DFT results

## Si(100)-(2×1), with one H on each dimer atom, reaction Si-H* + Hf(MeCp)2Me(OMe) → Si-Hf(MeCp)2(OMe)* + CH4 (ligand exchange on a hydrogen-ended surface), 1.18 nm² cell
ωB97M-V//r2SCAN+rVV10 results
remark: not checked against measurements
forward reaction barrier from the adsorbed state: 1.64 eV
TS energy vs. separated reactants: 0.83 eV
reverse barrier from the adsorbed products: 1.64 eV

## amorphous SiO2 with 4.1 OH per nm², etch step (*O)SiF3 + HF(g) + H2O(g) → *OH + H2O(g) + SiF4(g) (HF breaking the last Si-O back bond, with H2O as the proton's relay; once the site has reacted with 2 HF), at a site where one Si atom starts bonded to F at 1.57, F at 1.57, F at 1.57, O at 1.59 Å, 1.45 nm² cell
ωB97M-V//r2SCAN+rVV10 results
remark: r2SCAN+rVV10 missed its lab check on barriers; one patch of a glass that a learned potential made; one site of one small amorphous model; the surface is metastable, as it has a lower form
intrinsic barrier from the adsorbed state: 0.51 eV
ETS relative to the separated reactants: -0.84 eV
ETS − E_intermediate for the reverse step: 0.11 eV
overall activation barrier including product desorption (maximum energy increase from any state to a subsequent one): 1.31 eV